| Crystal | Symmetry | Functional | Remark | Result |
|---|---|---|---|---|
| CrO | P4<sub>2</sub>/mmc | rev-vdW-DF2 | not the ground state | mean atomic volume 11.5 Å^3/atom |
| Ru<sub>3</sub>Mn<sub>3</sub>Nb<sub>2</sub>TaTi<sub>3</sub> | Cmm2 | DFT-r2SCAN | - | ρ<sub>calc</sub> 9.437 g/cc; average nearest-neighbor distance ⟨d<sub>NN</sub>⟩ 2.627 angstrom; a 4.328 angstrom; b lattice parameter 12.99 angstrom; unit cell dimension c 6.125 angstrom; average distance between Nb and its 14 nearest neighbours 2.834 angstrom |
| BeSe | P4<sub>2</sub>/mnm | r2SCAN+D3(BJ)-ATM | - | mean atomic volume 17.8 Å^3/atom |
| InNiPdMg | F-43m | LAK | - | computed band-gap energy 0.00 eV |